First-principles data

A complex of carbon replacing oxygen and a missing oxygen atom in monoclinic hafnium oxide (P2$_1$/c) (charge -1, spin 1/2, on the O site with 4 Hf at a mean 2.20 Å and the O site with 3 Hf at a mean 2.08 Å, about C1 symmetry, nucleus: Hf with 6 O at 2.03 to 2.24 Å, with the most spin) was studied in PBEsol on HSE06 geometries (remark: hardly checked against measurements for such a metal; the orbital term is left out, and may be large; the isotropic part lacks core polarization), where its isotropic ¹⁷⁷Hf hyperfine coupling a equals 219 MHz and its axial ¹⁷⁷Hf hyperfine coupling b (A∥ = a + 2b) equals 14.1 MHz.
Within PBEsol on HSE06 geometries, a complex of a missing oxygen atom and the hydrogen interstitial in HZO (Pc) (polar orthorhombic phase, Hf and Zr in alternate (001) planes, charge -2, spin 1/2, on the O site with 1 Hf and 2 Zr at a mean 2.11 Å, about C1 symmetry, nucleus: Hf with 1 H at 2.02 Å and 6 O at 2.03 to 2.19 Å, 3.7 Å from the atom with the most spin) (remark: hardly checked against measurements for such a metal; the isotropic part lacks core polarization) is found to have an isotropic ¹⁷⁷Hf hyperfine coupling a of 15.9 MHz and an axial ¹⁷⁷Hf hyperfine coupling b (A∥ = a + 2b) of 1.41 MHz.